DFT results

| Formula | Symmetry | Case | Method | Remark | Volume per atom [Å³ per atom] |
|---|---|---|---|---|---|
| Cs3O4V | I-42m | - | r²SCAN | - | 25.7 |
| CdSb4Sn2Zn | I-4 | P = 4.5 GPa | GGA-PBEsol | - | 30.0 |
| Cd2Mg2STe3 | Pmm2 | - | GGA-PBEsol | - | 30.9 |
| Al4NP2Sb | P-4m2 | +0.8% biaxial strain in the (110) plane | HSE | - | 19.2 |
| RuSiTa | Cmcm | - | r²SCAN+rVV10 | - | 14.6 |
| HfPt4Se9Te | P3m1 | +0.8% biaxial strain in the (0001) plane | GFN1-xTB (tight binding) | doubtful: it relaxed to a cell whose proportions differ from the given one's by over 8% | 20.1 |
| O3Sr2Zn | Immm | - | rigid-ion Morse (force field) | - | 15.0 |
| BBa3N3 | P4/mmm | - | HSE | - | 21.0 |
| SrMgZnGa2 | I-4m2 | at 3 GPa | r²SCAN+D3(BJ) | - | 20.4 |
| Bi2IrLiO6 | R3 | (11-20) in-plane biaxial strain of -1.2% | r²SCAN | - | 12.4 |
| S5SeSnZr2 | P3m1 | P = 3 GPa | HSE06+D3(BJ) | - | 20.6 |
| Li2S2ScSe2Y | P2/m | - | r²SCAN | - | 20.6 |